According to DFT-r2SCAN, ReNiSn (space group F-43m) has a K_0 of 162 GPa.

At the DFT-r2SCAN level, Co2AlPb2 (space group P-3m1) shows a K_0 of 50 GPa.

According to EAM (force field), TiCo7 (space group P-6m2) has a K_0 of 171 GPa.

At the DFT-PBEsol level, NbAu2Co (space group P4/mmm) shows a K_0 of 197 GPa.